crystal & system & theory & remark & result \\
\hline
Re/6H-SiC(000-1) & - & r2SCAN & - & interface energy 1.83 J/m² \\
GaP1−xSbx (x = 0.8125)/AlAs1−xSbx (x = 0.625) heterostructure, strained to InP (110) & - & HSE06+SOC & - & electron barrier from the first layer into the second -0.037 eV; hole barrier from the first layer into the second 0.549 eV; calculated first layer's gap 0.768 eV; calculated second layer's gap 1.280 eV \\
Sc3RuC4/BeTe(001) & - & r2SCAN with HSE06 band edges & this method failed its lab check & electron barrier 1.09 eV; hole barrier 1.32 eV \\
YSe/ZnO(000-1) & - & r2SCAN & - & interface energy -3.65 J/m² \\
Ag3Hf in contact with Al2O3 & - & r2SCAN with HSE06 band edges & a learned potential made the glass; doubtful & hole barrier 4.436 eV \\
R32 Ni3S2(10-11) on P42/m PdS(001) & - & r2SCAN+rVV10 & this method failed a lab check: work of separation & work of separation 1.24 J/m² \\
CoSi2(110)/cubic LaAlO3(110) interface & - & r2SCAN+rVV10 & - & shortest distance across 1.72 Å; interface dipole 1.70 eV \\
amorphous Si1O1.22N0.52 on monolayer WS2 & - & r2SCAN & a learned potential made the glass; this method failed its lab check & insulator density 2.412 g/cm³; insulator's optical permittivity 2.592 \\
In0.0625Al0.375Ga0.5625N/Al0.6875Ga0.3125N on GaN(0001) & - & HSE06+SOC & - & electron barrier from the first layer into the second 0.574 eV; calculated first layer's gap 3.664 eV; calculated second layer's gap 4.447 eV \\
Cd3Zr in contact with SiO2 & - & r2SCAN with HSE06 band edges & a learned potential made the glass; doubtful & hole barrier 5.619 eV \\
In(101) coating on NbO(110) & - & r2SCAN+rVV10 & - & work of separation 2.12 J/m²; work of adhesion (at most twice the metal's surface energy) 1.03 J/m²; contact angle 0 degrees; spacing 2.08 Å \\
crystalline TaC in contact with Al2O3, with 2 O/nm² at the interface & - & r2SCAN with HSE06 band edges & a learned potential made the glass; doubtful & hole barrier 3.77 eV \\
Ti5Si4(001)/BAs(100) interface & - & r2SCAN+rVV10 & - & shortest distance across 2.08 Å; interface dipole -0.98 eV \\
substitutional Zr on the Ni site at the NiSi2(111)/Si(111) interface, type A orientation & impurity sheet density 1.95×10¹⁴ cm⁻² & r2SCAN & another sort of site lies lower; an idealized interface; this method failed its lab check & electron barrier 0.19 eV; hole barrier 0.59 eV \\
Pnma Ca2Ge(100) on Immm Na2PtO2(001) & - & r2SCAN+rVV10 & - & work of separation 1.41 J/m²; shortest distance across 2.20 Å; interface dipole 1.35 eV \\
ScNi/H-terminated diamond(001) & - & r2SCAN & - & interface energy 1.56 J/m² \\
NiMnSb(111)/WS2(0001) interface & - & r2SCAN+rVV10 & this method failed a lab check: work of separation & work of separation 0.91 J/m² \\
F-43m ZnTe(110) on Pnma LaYO3(001) & - & r2SCAN+rVV10 with HSE06 band edges & - & valence offset (film less substrate) 1.98 eV; conduction offset (film less substrate) -2.34 eV \\
CoSi2/Ga2AsP(001) & - & r2SCAN & - & interface energy 1.34 J/m² \\
Ag(001) coating on PtSi(111) & - & r2SCAN+rVV10 & - & work of separation 2.11 J/m²; work of adhesion (at most twice the metal's surface energy) 2.11 J/m²; contact angle 51 degrees; spacing 1.82 Å \\
MgGeP2(001)/ZnSnP2(100) & - & r2SCAN+rVV10 & not checked against measurements & valence offset (film less substrate) -0.29 eV; conduction offset (film less substrate) 0.10 eV \\
NiF2(100)/CuCrO2(1-102) & - & r2SCAN+rVV10 with HSE06 band edges & - & valence offset (film less substrate) -2.59 eV; conduction offset (film less substrate) 0.14 eV \\
C49-TiSi2/Si(110), with interfacial Sb & - & r2SCAN & - & interface energy 1.42 J/m² \\
Pnnm FeAs2(101) on Fd-3m CoCr2O4(100) & - & r2SCAN+rVV10 with HSE06 band edges & - & valence offset (film less substrate) 0.99 eV; conduction offset (film less substrate) -1.54 eV \\